Q: What does RPBE//rev-vdW-DF2 give for the dissociation of adsorbed SiH2I into adsorbed SiHI and H on the Co/Si-terminated CoSi2(110) surface?
A: The ETS − EIS, with the adsorbed reactant as initial state is 0.16 eV.

Task: estimate the PBEsol result for the band of the O-H stretch of hydrogen-bonded OH bonded to two Hf (the lower in wavenumber of 2 such; one mode per cell) at the reacting site after the step O-H* + SiCl4 → O-SiCl3* + HCl on hydroxylated m-HfO2(-111) (2.3 terminal OH and 2.3 μ-OH per nm²) (simulation cell of 1.3 nm²) (remark: such values missed their lab check in r2SCAN+rVV10; the product may have lower forms).
Answer: wave number (harmonic) 2785 cm⁻¹